NaLiHfTeO6 [R3]
functional: mBJ
median ħω of optical transitions: 11.69 eV

spinel ZnGa2O4
functional: MS-B86bl
calculated bandgap: 2.78 eV